DFT results

## InPt2Sc, thin (110)-oriented layer, thickness ≈ 7 Å, Sn substituted for the outermost In
HSE12s+SOC results
remark: doubtful
work function: 4.33 eV

## AuNiZn3 (010) [#11], 5.5 Å thick layer
PBEsol results
work function: 4.56 eV

## AlInPt4Y2, thin (10-10)-oriented layer, thickness ≈ 8 Å, Co substituted for the outermost Pt
HISS results
remark: doubtful
work function: 3.43 eV

## Co2Ti3W (110) [#123], 8.6 Å thick layer
r2SCAN results
work function: 4.35 eV

## Ta2Te3 [C2/m], sheet, 2 layers
PBEsol results
work function: 4.55 eV

## PdSr2, thin (001)-oriented layer, thickness ≈ 10 Å, La substituted for the outermost Sr
HSE06 results
remark: doubtful: this k-mesh is coarse for a metal
work function: 2.55 eV

## BaCuO6Te (11-20) [#149], 10.3 Å thick layer
PBEsol results
work function: 6.76 eV

## Mo3Ti5 (110) [#123], 6.7 Å thick layer
HSE06 results
work function: 4.70 eV

## Ga2Mn2Si, thin (0001)-oriented layer, ~10 Å thick, indexed on the ordered crystal's axes, outermost Ga replaced by In
PBEsol results
work function: 4.42 eV

## PtU (001) [#63], 6.0 Å thick layer
HSE06 results
remark: doubtful
work function: 3.73 eV

## VSb3Se8 [R-3m], sheet, 2 layers
HSE06+D3(BJ) results
work function: 5.59 eV

## Al4Fe7Ga (10-10) [#164], 7.0 Å thick layer
HISS results
remark: doubtful: the cells may differ in a second way, such as a distortion that only some of them made, so their differences needn't come from the stated change
work function: 4.24 eV

## Au3Cu2 [C2/m], (001) surface, 4.5 Å film
HSE06 results
remark: doubtful: the k-mesh, or the interpolation on it, may be too coarse
work function: 4.55 eV

## Ga4La9 (110) [#87], 8.6 Å thick layer
HSE06 results
work function: 2.96 eV

## Co2RuTa (100) [#139], 7.4 Å thick layer
HSE06 results
work function: 4.36 eV

## TaW6 (100) [#139], 4.8 Å thick layer
r2SCAN results
work function: 4.11 eV